With r2SCAN+rVV10, we obtain for one Br atom on free-standing graphene with a divacancy whose 4 rim atoms are replaced by N and O in turn (at the TS for diffusion through the layer) (remark: bonds of the sheet break open) a guest harmonic frequency ω (highest mode, sheet held rigid) of 292 cm⁻¹ and a 2nd largest harmonic wavenumber from the guest-only partial Hessian (sheet frozen) of 227 cm⁻¹.